## single Ru-for-Ta substitution 0.6 Å deep in the N-terminated ε-TaN(10$\bar{1}$1) slab
rev-vdW-DF2 results
vertical offset of Ru above the highest atoms of the clean substrate: -0.73 angstrom
Ru displacement from the ideal lattice site: 0.22 angstrom
nearest Ru–N separation: 2.04 angstrom
nearest Ru–Ta separation: 2.75 angstrom
net Bader charge of Ru: 0.36 e
maximum displacement of the host atoms: 0.09 angstrom